Simulation summary

Task: estimate the LDA result for Fe_Sn in SnHfS2Se2 (P3m1) (1 of 4 replaced) (remark: doubtful).
Answer: net spin moment of the cell 2 μB

Q: What does PBE give for Ga2InScSe6 (P-3m1)?
A: The density of states within about 0.4 eV of the Fermi level is 0.342 states/eV per atom.

Q: What does MACE-MPA-0 (machine-learned potential) give for NbTiO4 (P-421m)?
A: The lowest optical phonon at the zone centre (negative if imaginary) is 89.54 cm⁻¹.

Q: What does r2SCAN give for Sc2Ni2Sn (P4/mbm)?
A: The density of states within about 0.2 eV of the Fermi level is 0.605 states/eV per atom.

Task: estimate the PBEsol result for Cd_Al in AlSrSi (P-6m2) (1 of 8 replaced).
Answer: substitution energy 0.13 eV

Q: What does AM05 give for the (010) facet of SnMgO2 (P21/m) (film 3.5 angstroms in thickness) (remark: doubtful: it includes the strain energy of another functional's geometry)?
A: The surface energy is 0.78 J/m2.

Q: What does PBEsol give for the (010) facet of lead zirconate titanate 50/50 (Amm2) (film 4.0 angstroms in thickness)?
A: The electron affinity is 3.64 eV.

Q: What does PBEsol+D3(BJ) give for neutral Ga_i in Ga3P2Bi (I-4m2) (30 atoms/cell)?
A: The calculated gap between filled and empty levels is 0.000 eV.

Task: estimate the r2SCAN result for the (10-10) surface of wurtzite CdO (P63mc) (6.2 Å film).
Answer: calculated smallest direct gap 0.875 eV
Experimentally, bulk CdO (rocksalt, Fm-3m) has a smallest direct gap of 2.35 eV (direct optical gap).

Task: estimate the PBEsol result for the (010) facet of BiSbSTe2 (Pm) (film 14.7 angstroms in thickness).
Answer: ionization energy 4.87 eV

Q: What does PBE give for AlTiO3 (R-3)?
A: The density of states within about 0.4 eV of the Fermi level is 0.335 states/eV per atom, the spin polarisation near the Fermi level is 83.37 % and the largest spin moment on one atom is 0.651 μB.

Task: estimate the PBEsol result for Sn2Cu3Ag3 (Pm).
Answer: density of states within about 0.4 eV of the Fermi level 0.242 states/eV per atom

Q: What does r2SCAN+rVV10 give for Nb_Ti in TiHf3S5Se3 (P3m1) (1 of 4 replaced) (remark: doubtful)?
A: The net spin moment of the cell is 0.500 μB and the largest spin moment on one atom is 0.222 μB.

Task: estimate the HSE06 result for chromium(III) oxide chloride (Pmmn).
Answer: largest spin moment on one atom 2.909 μB

Task: estimate the LDA result for the (11-20) facet of YNaAsBr (R3m) (film 16.5 angstroms in thickness).
Answer: surface energy 0.80 J/m2

Task: estimate the PET-OMat-S (machine-learned potential) result for the (11-20) facet of NiCo (R-3m) (film 4.9 angstroms in thickness).
Answer: surface energy 2.44 J/m2